Compound & Symmetry & System & Method & Remark & Result \\
\hline
substitutional fluorine impurity (F_O) in an amorphous oxide of Ga and Zn in the atomic ratio 1:1 & - & at an O position whose bonds measured 1.86 and 1.87 Å to Ga and 1.93 Å to Zn before the defect was introduced & DFT (r2SCAN) & a learned potential made the glass; not checked against measurements; one site in one model & Fermi level, counted upwards from the conduction band minimum, at which the ion takes two electrons and parts into a neutral O vacancy and a distant ion (charge +1) -0.02 eV \\
MoI$_{4}$ on Si-terminated tetragonal MoSi$_{2}$(112) with 8.1 preadsorbed Cl atoms per nm² & - & 1.24 nm² of surface per periodic cell & rev-vdW-DF2 & this method missed its lab check on clean surfaces; the surface itself rearranges; it may split as it lands; an adsorbed state may be short-lived; the layer has a lower arrangement that the search missed; may include a further rebuilding of the surface; it binds differently on the clean surface & change in adsorbate binding energy from the clean surface (positive = weakened, negative = strengthened) 2.85 eV \\
2H-WSe2 (P63/mmc) with Sb on 1% of the Se sites (3.2×10²⁰ cm⁻³) & - & bulk layered crystal, periodic array of neutral dopants, at the undoped r2SCAN+rVV10 lattice, no spin-orbit coupling & TASK on r2SCAN+rVV10 geometries & not checked against measurements & Fermi level depth below the valence band maximum (undoped host, rigid-band approximation, same hole concentration) 0.210 eV; Fermi-level density of states N(E$_{F}$) for the same number of holes in rigid host bands 2.4e+21 per eV per cm³ \\
V2AlC & P63/mmc & Bi on V's site & RPBE on r2SCAN geometries & not checked against measurements & defect formation energy of dissolved Bi, chemical potentials fixed by bulk Bi and bulk V 6.23 eV \\